rev-vdW-DF2 run on Mo(C₆H₆)₂(a) → Mo(C₆H₆)(a) + C₆H₆(a) on Mo(110) precovered with 9.1 × 10¹⁴ NH/cm², 1.75 nm² of surface per periodic cell (remark: the layer has a lower arrangement that the search missed; the barrier may be too high, as the path starts above the reactants' lowest state; the saddle has no imaginary mode on a rigid slab; DFT didn't follow the whole path) finished: Mo–C distance in the transition state, breaking bond = 2.33 angstrom, q_Bader(ads) at the TS = -0.98 e, change in forward activation energy on including zero-point energy = -0.02 eV